Al3Ni3Co (No. 44), (100) slab, d_slab = 6.6 Å | DFT (PBEsol) | magnetic moment per atom 0.19 μ_B/atom
PtYMg5 (No. 63) | HSE06 hybrid DFT | DOS within ~0.4 eV of EF 0.404 states/eV per atom
WHfSi (No. 62), Au incorporated on the Hf sublattice (Au_Hf), sublattice concentration 1/8 | HSE06 hybrid DFT | DOS within ~0.4 eV of EF 0.260 states/eV per atom
Ni3Sb2As2 (No. 14), Co incorporated on the Ni sublattice (Co_Ni) (8-fold site), sublattice concentration 1/12 | HSE06 hybrid DFT (remark: doubtful: it includes the strain energy of another functional's geometry) | substitution energy E_sub 0.61 eV
ZrPdIn2 (Cmcm), (001) surface, 3.5 Å film | optB88-vdW (remark: doubtful: it includes the strain energy of another functional's geometry) | surface energy σ 1.39 J/m^2
ZnSnSe2 (No. 186) | r2SCAN+D3(BJ) | computed VBM–CBM gap 0.83 eV
nordenskiöldine (CaB2SnO6), neutral interstitial H (H_i), pure-element reservoirs, 40-atom supercell | r2SCAN meta-GGA | defect formation energy 2.15 eV
δ-WN (P-6m2) | r2SCAN meta-GGA | DOS within ~0.4 eV of EF 0.519 states/eV per atom
BiSn2Ba3O9 (No. 164), neutral Sn vacancy (V_Sn), 30-site supercell | HLE17 (remark: doubtful: a missing or small moment may come from starting with too little spin, or none) | DOS within ~0.4 eV of EF 0.612 states/eV per atom
Ni2ScLaSi2 (No. 164) | r2SCAN+rVV10 | E_f -0.85 eV/atom
BiCuTlCl6 (No. 5), (100) slab, d_slab = 10.4 Å | HSE06 hybrid DFT | magnetic moment per atom 0.11 μ_B/atom
ZnPdLa2 (No. 11), Mg incorporated on the Zn sublattice (Mg_Zn), sublattice concentration 1/8 | HSE06 hybrid DFT | substitution energy E_sub 0.70 eV
HfGeO4 (No. 141), (110) slab, d_slab = 11.8 Å | r2SCAN+D3(BJ)-ATM | surface energy σ 1.50 J/m^2
HfPdSi (P-62m), (10-10) surface, 7.6 Å film | r2SCAN meta-GGA | surface energy σ 2.05 J/m^2
FeSb2O6 (No. 136), (100) slab, d_slab = 4.7 Å | DFT (PBEsol) | magnetic moment per atom 0.46 μ_B/atom
Zn3Se2Te (P3m1) | DFT-LDA | computed widest band gap in the vicinity of the Fermi level 0.336 eV | computed occupied-unoccupied gap 0.336 eV
cubic GaP, Cu incorporated on the Ga sublattice (Cu_Ga), sublattice concentration 1/27 | MS0 (remark: doubtful: it includes the strain energy of another functional's geometry) | substitution energy E_sub 2.29 eV
AgP2F12 (No. 2) | HSE06+D3(BJ) (remark: doubtful: it includes the strain energy of another functional's geometry) | E_f -2.33 eV/atom
V2Ti2O7 (P-1), (010) surface, 10.0 Å film | DFT (PBEsol) | maximum local spin moment 1.491 Bohr magnetons
rutile-type IrO2, Re incorporated on the Ir sublattice (Re_Ir), sublattice concentration 1/8 | SevenNet-0 (machine-learned potential) | substitution energy E_sub -2.07 eV
GaPd2Y, (100) surface slab, approx. thickness 7 Å, Al instead of the outermost Ga | DFT (PBEsol) | work function Φ 4.38 eV
MgAl2O4 (Cmcm), W substituting for Al, 1 in 12 | r2SCAN meta-GGA | total magnetic moment per cell 3 Bohr magnetons | maximum local spin moment 1.600 Bohr magnetons
Ca6SeTe4S (No. 12) | r2SCAN meta-GGA | aggregate shear-wave velocity VS 2.724 km s⁻¹ | Debye temperature from elastic wave velocities 289.2 K
Ga2InAs2Sb (No. 44), (100) slab, d_slab = 8.4 Å | r2SCAN meta-GGA | surface energy σ 0.52 J/m^2
Sn4PtIrCa2 (No. 38) | r2SCAN meta-GGA | volume per atom 22.6 Å³ per atom
PbSn2Ge2STe4 (No. 1) | PBEsol0 | median ħω of optical transitions 2.953 eV
GaAl2P3 (P31m) | PET-OMat-S (machine-learned potential) | volume per atom 20.9 Å³ per atom
BiSrO3 (No. 148) | DFT (PBEsol) | computed minimum direct band gap 1.157 eV
NbPtAu (Cmcm), (001) surface, 11.6 Å film | r2SCAN meta-GGA | surface energy σ 1.96 J/m^2
NbTaTi2C2 (No. 156), neutral Nb interstitial (Nb_i), 48-site supercell | DFT (PBEsol) | DOS within ~0.4 eV of EF 0.663 states/eV per atom
Al3In2P4Sb (No. 160), (11-20) slab, d_slab = 8.2 Å | DFT-LDA | ionization potential 5.17 eV
PdPt14Mn (No. 123), neutral interstitial C (C_i), 32-site supercell | BEEF-vdW | DOS within ~0.4 eV of EF 1.223 states/eV per atom | spin polarization around the Fermi energy 5.01 % | total magnetic moment per cell 8.843 Bohr magnetons | maximum local spin moment 3.725 Bohr magnetons